Simulation summary

Calculations on Ag3VO4 (space group C2/c) (-2.25% biaxial strain in the (001) plane) with DFT (LDA) yield a reciprocal of the direction-averaged inverse hole effective mass of 1.179 m0.
Calculations on alpha-Ti (space group P63/mmc) (+0.8% biaxial strain in the (0001) plane) with DFT-PBEsol yield a computed band gap of 0.00 eV. When unstrained Ti (P63/mmc) is measured, the band gap is 0 eV (a metal, no gap).